Simulation summary

r2SCAN run on Ba2 Ga1 Ir1 in R3m finished: mean atomic volume = 37.6 Å³ per atom